{"formula": "rhombohedral Pt3Se4Te2", "sg": "R3", "case": "As-for-Te substitution (site 2 of 2), 1 in 8", "xc": "optB88-vdW", "density of states N(E) averaged over approximately E_F ± 0.4 eV [states/eV per atom]": 0.313}
{"formula": "cubic InPd7", "sg": "Fm-3m", "xc": "DFT-LDA", "density of states N(E) averaged over approximately E_F ± 0.4 eV [states/eV per atom]": 1.215}
{"formula": "Ba2CuGa3Al4", "sg": "C222", "case": "Si substituting for Ga (5-fold site), 1 in 9", "xc": "hybrid DFT (HSE06)", "density of states N(E) averaged over approximately E_F ± 0.4 eV [states/eV per atom]": 0.281}
{"formula": "PtNi5Sn2", "sg": "I4/mmm", "xc": "hybrid DFT (HSE06)", "density of states N(E) averaged over approximately E_F ± 0.4 eV [states/eV per atom]": 0.426}
{"formula": "rhombohedral AlInTe3", "sg": "R3m", "xc": "HSE06+D3(BJ)", "density of states N(E) averaged over approximately E_F ± 0.2 eV [states/eV per atom]": 0.156}
{"formula": "CsRbS2", "sg": "Imm2", "case": "neutral Cs vacancy, 32-atom cell, from the pure elements", "xc": "DFT (r2SCAN)", "E_form [eV]": 3.06}
{"formula": "orthorhombic LaPTe", "sg": "Pnma", "xc": "DFT (PBEsol)", "enthalpy of formation [eV/atom]": -1.25}
{"formula": "orthorhombic GaPdMg", "sg": "Pnma", "case": "(100) face, 5.8 Å film", "xc": "r2SCAN+rVV10+SOC", "vacuum work function [eV]": 3.71}
{"formula": "orthorhombic AgAu2Sr5", "sg": "Fmmm", "case": "In-for-Au substitution (site 2 of 2), 1 in 8", "xc": "hybrid DFT (HSE06)", "density of states N(E) averaged over approximately E_F ± 0.4 eV [states/eV per atom]": 0.587}
{"formula": "orthorhombic Cu6NiPt5", "sg": "Immm", "xc": "DFT (PBEsol)", "softest optical mode frequency at q = 0 (negative if unstable) [cm^-1]": 77.62}
{"formula": "monoclinic Ag2Ba4O", "sg": "P2_1/m", "case": "(010) face, 11.7 Å film", "xc": "DFT (r2SCAN)", "density of states N(E) averaged over approximately E_F ± 0.2 eV [states/eV per atom]": 0.709}
{"formula": "tetragonal CuAg3La4", "sg": "P4/mmm", "xc": "DFT (r2SCAN)", "density of states N(E) averaged over approximately E_F ± 0.4 eV [states/eV per atom]": 0.963}
{"formula": "tetragonal NiCo2W", "sg": "I4/mmm", "case": "(100) face, 3.6 Å film", "xc": "DFT (PBEsol)", "E_surf [J m-2]": 3.41}
{"formula": "trigonal Cr2Hf4CN5", "sg": "P-3m1", "case": "neutral missing C atom, 48-atom cell, from the pure elements", "xc": "PET-OMat-S (machine-learned potential)", "E_form [eV]": 2.11}
{"formula": "Ti3IrRhIn3", "sg": "P-6", "xc": "HSE12s", "density of states N(E) averaged over approximately E_F ± 0.4 eV [states/eV per atom]": 0.302}
{"formula": "hexagonal Hf3N", "sg": "P6_322", "case": "(11-20) face, 8.3 Å film", "xc": "DFT (r2SCAN)", "⟨d_NN⟩ [Å]": 2.170, "height difference between the highest and lowest nuclei in the film [Å]": 7.048, "closest atom–atom distance [Å]": 2.056}